At the r²SCAN level, a (10-11)-oriented CoAs2O6 surface in P-31m, #162 (9.1 Å film) (remark: not the ground state) shows a maximum spin magnetic moment on a single atom of 2.674 μB.
At the rev-vdW-DF2 level, W substituting for Ti (site 1 of 2) in HfZrTi2Si8 in Pm (1 in 4) shows a mean density of states in a window of roughly ±0.4 eV centred on E_F of 0.371 states/eV per atom.
According to vdW-DF3-opt2, Al4AsPSb2 in C2, #5 (remark: doubtful: it includes the strain energy of another functional's geometry) has a mixing energy relative to Al2AsSb and Al2PSb in the I-42d structure of 1.151 meV per atom.
According to r²SCAN, Ta_Ti in HfTi2Pt4Sb4 in I-42m, #121 (1 in 8) (remark: doubtful) has a total spin moment per cell of 0.000 μB and a maximum spin magnetic moment on a single atom of 0.000 μB.
At the r²SCAN level, a (001)-oriented Sc2SbSe surface in Pnma, #62 (13.4 Å film) shows a computed band gap E_g of 0.0 eV.
At the r²SCAN level, Ni_Ge in A15 niobium-germanium (1 in 8) shows a mean density of states in a window of roughly ±0.4 eV centred on E_F of 1.032 states/eV per atom.
According to SCAN, H4MnSOCl2 in C2 (remark: doubtful: it includes the strain energy of another functional's geometry) has an E_f of -0.9 eV atom⁻¹.
At the HSE level, Ta substituting for W in Nb5WC3 in P3m1 (1 in 4) shows a substitution energy E_sub of -1.1 eV.
At the PET-MAD-S 1.6 (machine-learned potential) level, V3SiC in Cmcm, #63 shows a Hill shear modulus of 128.9 GPa, a VRH-averaged elastic modulus E of 320.8 GPa, a VRH Poisson's ratio of 0.244, an aggregate compressional wave velocity V_P of 8.265 km/s, a v_t (polycrystal) of 4.811 km/s and a Debye temperature from elastic constants of 704.0 K.
At the SevenNet-l3i5 (machine-learned potential) level, Ba2AuN in R3m, #160 shows an E_f of -0.6 eV atom⁻¹.
According to r2SCAN+rVV10, Cd substituting for In (site 1 of 5) in In5Ga3Te2Se6 in P1 (1 in 10) (remark: doubtful: it includes the strain energy of another functional's geometry) has a substitution energy E_sub of 0.9 eV.
According to r2SCAN+D3(BJ)-ATM, YSeS in P1, #1 has a mixing energy relative to YS2 and YSe2 in the C2/m structure of 22.75 meV per atom.
According to rVV10, Bi_Se (next to 1 Ta and 2 W) in Ta2NbWSe8 in Pmm2, #25 (1 in 16) has a substitution energy E_sub of 1.9 eV.
According to GGA-PBEsol, Hf4TiN4 in I4/m, #87 has a bulk modulus K of 240 GPa.
According to GGA-PBEsol, MnRh5Se8 in I-4m2, #119 has a cell length a of 7.233 Å and a cell length c of 10.27 Å.
At the GGA-PBEsol level, the (110) surface of La3Ag2Zn in P4/mmm (5.3 Å film) shows a work function of 2.7 eV.